compound, space group, method, remark, formation energy [eV per atom]
LaYSc2O6, "I-42m, no. 121", LDA, doubtful: it includes the strain energy of another functional's geometry, -3.8
AlB5N4P2, "Cm, no. 8", PBE+D3(BJ), -, -0.4